Calculated properties

With DFT-r2SCAN, we obtain for ScInSn (space group P21/c) an energy of formation of -0.4 eV/atom.
Calculations on Rb3Th2NpN6 (space group C2/m) with DFT-r2SCAN yield an energy of formation of -1.1 eV/atom.